formula	symmetry	system	theory	remark	result
hydroxylated m-HfO₂(1̄11) slab with 2.3 singly coordinated and 2.3 bridge-bonded OH groups per nm² of surface	-	C atom (in C8H10O2Ru; bonded to 3 H and C; one of 2 alike) of the adsorbed product of the step Ru(dmbd)(CO)3 → Ru(dmbd)(CO)2* + CO (dmbd = 2,3-dimethylbutadiene), coverage = 0.76/nm2	r2SCAN ΔSCF on r2SCAN+rVV10 geometries	not checked against measurements; the product may have lower forms	core-level C 1s binding-energy shift (relative to C bonded to 3 H and C in gaseous Ru(dmbd)(CO)3) -1.15 eV; initial-state part of the C 1s shift (relative to C bonded to 3 H and C in gaseous Ru(dmbd)(CO)3) -0.13 eV; final-state (screening) part of the C 1s shift (relative to C bonded to 3 H and C in gaseous Ru(dmbd)(CO)3) -1.02 eV
alpha-quartz SiO2	P3221	S on O's site next to Sn on Si's site, in its lowest form at each charge	r2SCAN meta-GGA	the supercell may bias an open shell's anisotropy; not checked against measurements	slope of the formation energy with tensile biaxial strain in the (001) plane (charge -1, Fermi level at the valence band top) -201 meV/%; slope of the formation energy with tensile strain under uniaxial stress along [100] (charge -1, Fermi level at the valence band top, minimum over orientations) -116 meV/%; slope of the formation energy with tensile strain under uniaxial stress along [100] (charge -1, Fermi level at the valence band top, maximum over orientations) -34 meV/%